First-principles data

At the hybrid DFT (HSE06) level, As1 B2 N1 (P-4m2, No. 115) shows a calculated band gap of 0.93 eV.
According to DFT (PBEsol), ZrMn2O6 (zirconium manganese oxide) (P-31m, No. 162) (at 10 GPa) (remark: not the ground state) has an average volume per atom of 9.8 Å³/atom.
According to DFT (PBEsol), Ca2 Ga1 Ir1 Ru1 Si1 (Pmm2, No. 25) has a near-Fermi-level density of states (DOS, window half-width ≈ 0.2 eV) of 0.316 states/eV per atom, a modulus of rigidity (Hill average) of 42.05 GPa, a VRH Young's modulus of 103.8 GPa, a Poisson's ratio (Hill) of 0.235, an isotropic aggregate VP of 4.335 km s⁻¹ and a transverse elastic wave velocity in the polycrystal of 2.553 km s⁻¹.
According to DFT (r2SCAN), Sc3InGa2N6 (Pmmm) has a calculated minimum vertical band gap of 0.876 eV.
At the DFT (PBEsol) level, the Mg-Ni-Cu compound Mg2NiCu (P4/mmm, No. 123) shows an enthalpy of formation of -0.08 eV per atom.
At the RPA@PBEsol level, NbCoIrSi2 (niobium cobalt iridium silicide) (I-4m2, No. 119) (remark: doubtful: it includes the strain energy of another functional's geometry) shows an enthalpy of formation of -0.49 eV per atom.
At the DFT (r2SCAN) level, C2 Cs1 In1 S6 (R-3, No. 148) shows an enthalpy of formation of -0.28 eV per atom.
At the PET-OMAD-S (machine-learned potential) level, Ge2 Hf1 O8 Si1 (C2/m, No. 12) shows a lowest zone-center optical phonon frequency (negative if imaginary) of 47.91 cm⁻¹.
According to hybrid DFT (HSE06), ordered In0.2Ga0.8P (R3m, No. 160) has an average volume per atom of 21.4 Å³/atom.
According to r2SCAN+SOC, the Sr-Au-Ga compound Sr4AuGa (P4/mmm, No. 123) has an enthalpy of formation of -0.43 eV per atom.
According to vdW-DF, HfS2 (hafnium sulfide) (R-3m, No. 166) has an average volume per atom of 24.6 Å³/atom.
At the hybrid DFT (HSE06) level, KY2NbO6 (potassium yttrium niobium oxide) (C2/m, No. 12) shows a calculated band gap of 5.43 eV.